Simulation summary

According to r2SCAN+rVV10, the I4/mmm In(110)/I41/amd TiO2(112) interface (remark: this method failed a lab check: work of separation) has a W_sep of 0.627 J/m2.

According to r2SCAN+rVV10, Pna21 CdP2(100) on Pnma Ca2Si(001) has a W_sep of 1.18 J/m2, a smallest cross-interface atomic separation of 2.37 Å and an interfacial dipole energy of 1.26 eV.

At the r2SCAN+rVV10 level, the Pm-3n Nb3Ge(111)/Fm-3m Na2S(111) interface (remark: this method failed a lab check: work of separation) shows a W_sep of 0.926 J/m2.

At the r2SCAN+rVV10 level, the P63/mmc Co(0001)/P63mc ZnO(0001)A interface (remark: this method failed a lab check: work of separation) shows a W_sep of 2.35 J/m2.